Compound; Functional; Remark; Result
melt-quenched amorphous Ge₁₄Te₅₀Se₃₆; r²SCAN+rVV10; "a learned potential made the glass; the alloy has partly unmixed"; εs 24.0
melt-quenched amorphous (Ta₂O₅)₀.₆₉₆(ZnO)₀.₂₁₄(Al₂O₃)₀.₀₈₉; DFT (r2SCAN); a learned potential made the glass; low-frequency dielectric constant 16.534
melt-quenched amorphous (HfO₂)₀.₇₇₃(La₂O₃)₀.₂₂₇; DFT (r2SCAN); a learned potential made the glass; low-frequency dielectric constant 21.741
melt-quenched amorphous (La₂O₃)₀.₆₈₁(TiO₂)₀.₃₁₉; DFT (r2SCAN); a learned potential made the glass; low-frequency dielectric constant 24.577
melt-quenched amorphous Sn₈Sb₃₄Se₅₈; DFT (r2SCAN); a learned potential made the glass; low-frequency dielectric constant 35.152
melt-quenched amorphous (ZrO₂)₀.₅₇(BaO)₀.₃₃(TiO₂)₀.₁; DFT (r2SCAN); a learned potential made the glass; low-frequency dielectric constant 18.041
melt-quenched amorphous (ZrO₂)₀.₃₉(TeO₂)₀.₆₁; DFT (r2SCAN); a learned potential made the glass; low-frequency dielectric constant 17.557
melt-quenched amorphous (HfO₂)₀.₄₅₄(La₂O₃)₀.₂₂₇(TiO₂)₀.₃₁₉; DFT (r2SCAN); a learned potential made the glass; low-frequency dielectric constant 22.389
melt-quenched amorphous Ge₁₉As₁₇Se₃₁S₃₃; DFT (r2SCAN); a learned potential made the glass; low-frequency dielectric constant 8.181
amorphous Sn38Ga33Zn29 oxide; DFT (r2SCAN); a learned potential made the glass; low-frequency dielectric constant 13.811
amorphous Si61Al25B14 oxide; DFT (r2SCAN); a learned potential made the glass; low-frequency dielectric constant 4.418
melt-quenched amorphous Si₆₄N₂₁O₇H₈ (2.140 g/cm3); DFT (r2SCAN); a learned potential made the glass; low-frequency dielectric constant 12.683
melt-quenched amorphous (Ta₂O₅)₀.₆(La₂O₃)₀.₂₄(Al₂O₃)₀.₁₆; DFT (r2SCAN); a learned potential made the glass; low-frequency dielectric constant 19.517
melt-quenched amorphous Si₀.₈₆Ca₀.₀₈B₀.₀₆O₁.₀₄₆N₀.₅₆₃; DFT (r2SCAN); a learned potential made the glass; low-frequency dielectric constant 6.234
amorphous Hf81Ba19 oxide; DFT (r2SCAN); a learned potential made the glass; low-frequency dielectric constant 17.385
amorphous HfAl2O5; DFT (r2SCAN); a learned potential made the glass; "static relative permittivity 13.41; optical dielectric constant 3.41"
melt-quenched amorphous Ge₁₃Te₃₆Se₅₁; DFT (r2SCAN); a learned potential made the glass; low-frequency dielectric constant 14.631
melt-quenched amorphous (In₂O₃)₀.₃₃₆(SnO₂)₀.₃₅₈(Ga₂O₃)₀.₁₅₇(GeO₂)₀.₁₄₉; DFT (r2SCAN); a learned potential made the glass; low-frequency dielectric constant 14.181
amorphous Si13Se68S19; DFT (r2SCAN); a learned potential made the glass; low-frequency dielectric constant 6.904
melt-quenched amorphous (B₂O₃)₀.₃₂₅(GeO₂)₀.₅₁₇(SiO₂)₀.₁₅₉; DFT (r2SCAN); a learned potential made the glass; low-frequency dielectric constant 4.488
melt-quenched amorphous (Ga₂O₃)₀.₉₄(In₂O₃)₀.₀₆; DFT (r2SCAN); a learned potential made the glass; low-frequency dielectric constant 10.902
melt-quenched amorphous Ge₃₃As₈Te₅₉; DFT (r2SCAN); a learned potential made the glass; low-frequency dielectric constant 21.378
melt-quenched amorphous Hf₀.₅₈La₀.₃Si₀.₁₂O₀.₈₈₇N₀.₆₄₂; DFT (r2SCAN); a learned potential made the glass; low-frequency dielectric constant 22.073
melt-quenched amorphous Si₀.₆₈Al₀.₃₂O₀.₄₃₉N₀.₉₃₄; DFT (r2SCAN); a learned potential made the glass; low-frequency dielectric constant 7.984